Calculated properties

Calculations on CrVB2 in Amm2, no. 38 with optB86b-vdW yield a density of states within about 0.2 eV of the Fermi energy of 0.567 states/eV per atom and a mean Fermi speed of 3.409 10⁵ m/s. With WC, we obtain for AlNiRuMn in F-43m, no. 216 (+2.25% strain along [001], no Poisson relaxation) a density of states within about 0.2 eV of the Fermi energy of 0.659 states/eV per atom, a mean Fermi speed of 1.509 10⁵ m/s, a spin polarisation in the vicinity of the Fermi level of 74.42 % and a highest spin moment of any atom of 3.067 μB. With PBEsol, we obtain for SnGeSi in P-3m1, no. 164 a density of states within about 0.2 eV of the Fermi energy of 0.057 states/eV per atom. Calculations on Al2C in P-3m1, no. 164 with optB86b-vdW yield a density of states within about 0.2 eV of the Fermi energy of 0.320 states/eV per atom. Calculations on Nb4ZnC2S in P-6m2 with r2SCAN+SOC yield a density of states within about 0.2 eV of the Fermi energy of 0.471 states/eV per atom. Calculations on WNb4CN4 in P-6m2, no. 187 with r2SCAN yield a density of states within about 0.2 eV of the Fermi energy of 0.240 states/eV per atom. With vdW-DF3-opt2, we obtain for B2 AlNi in Pm-3m, no. 221 a density of states within about 0.2 eV of the Fermi energy of 0.407 states/eV per atom and a mean Fermi speed of 7.176 10⁵ m/s. Calculations on Ca2AgCd in Fm-3m (on the lattice of Ca2AgIn) with HSE06 yield a density of states within about 0.2 eV of the Fermi energy of 0.773 states/eV per atom and a mean Fermi speed of 6.644 10⁵ m/s. With PBEsol, we obtain for CuPt5 in P4/mmm, no. 123 a density of states within about 0.2 eV of the Fermi energy of 1.482 states/eV per atom, an orientationally averaged unscreened plasma frequency of 6.742 eV, a ħω_p,ab of 7.153 eV, a Drude plasma frequency for light polarized along c of 5.833 eV, a direction-averaged ρλ of 5.064 10⁻¹⁶ Ω m² and a resistivity–mean free path product in the basal plane of 4.471 10⁻¹⁶ Ω m². With optB86b-vdW, we obtain for IrMoV2 in Fm-3m, no. 225 a density of states within about 0.2 eV of the Fermi energy of 1.082 states/eV per atom, a Hill shear modulus of 115.5 GPa, an isotropic Young's modulus in the Voigt–Reuss–Hill (VRH) scheme of 302.6 GPa, a C11 of 431.6 GPa, a C12 of 183.0 GPa and a C44 of 109.9 GPa. With vdW-DF2, we obtain for Cu2La2Mg2Si3Ge in C2, no. 5 a density of states within about 0.2 eV of the Fermi energy of 0.462 states/eV per atom. With PBEsol, we obtain for Sn7C in Cm, no. 8 a density of states within about 0.2 eV of the Fermi energy of 0.259 states/eV per atom. Calculations on NbV2SiC4 in P3m1 with r2SCAN+D3(BJ) yield a density of states within about 0.2 eV of the Fermi energy of 0.575 states/eV per atom. Calculations on CuNiScMg in F-43m, no. 216 with LDA yield a density of states within about 0.2 eV of the Fermi energy of 0.671 states/eV per atom and a mean Fermi speed of 5.323 10⁵ m/s. With PBEsol, we obtain for AlW3Nb2 in R-3m, no. 166 (keeping the Nb2V3Al lattice) a density of states within about 0.2 eV of the Fermi energy of 0.460 states/eV per atom, a ħω_p,ab of 5.122 eV, a direction-averaged ρλ of 11.24 10⁻¹⁶ Ω m², a resistivity–mean free path product in the basal plane of 10.59 10⁻¹⁶ Ω m² and a ρ0λ along c of 12.81 10⁻¹⁶ Ω m². With PBEsol, we obtain for AgNb2 in Fmmm, no. 69 (keeping the Nb2Cu lattice) a density of states within about 0.2 eV of the Fermi energy of 0.607 states/eV per atom and a mean Fermi speed of 5.225 10⁵ m/s.